Al₄P₃Sb [Cm] (shear strain of +3.6% between the [010] and [001] directions) was studied in GGA-PBEsol, where its harmonic average of the effective mass of holes over crystal directions equals 0.281 mₑ, its E_strain equals 3.950 meV atom⁻¹ and its tangential stress equals 1.568 GPa.
InAuS₃ [C2/c] was studied in GGA-PBEsol, where its harmonic average of the effective mass of holes over crystal directions equals 1.944 mₑ.
Within r²SCAN+D3(BJ), BeBrCl [Ima2] (+2% strain along [001], no Poisson relaxation) (remark: doubtful) is found to have a harmonic average of the effective mass of holes over crystal directions of 3.294 mₑ.
Within WC, MgCdZn₂Si₂O₈ [C2] (-1.5% (010) biaxial strain) (remark: doubtful) is found to have a harmonic average of the effective mass of holes over crystal directions of 4.015 mₑ.
MgSiSe3 [Cm] (at 1.5 GPa) was studied in rVV10 (remark: doubtful), where its harmonic average of the effective mass of holes over crystal directions equals 0.609 mₑ.
Tl₂Cd₂Cl₃I₃ [P-4m2] was studied in GGA-PBE, where its harmonic average of the effective mass of holes over crystal directions equals 0.524 mₑ.
Li₂La₂Ti₃O₁₀ [I4/mmm] (biaxially strained by +1.5% in the (110) plane, cell otherwise fixed) was studied in GGA-PBEsol, where its harmonic average of the effective mass of holes over crystal directions equals 1.570 mₑ, its E_strain equals 4.207 meV atom⁻¹ and its mean biaxial stress (tension positive) equals 4.303 GPa.
SnSi4C5 [R3m] was studied in DFT-LDA, where its harmonic average of the effective mass of holes over crystal directions equals 0.610 mₑ.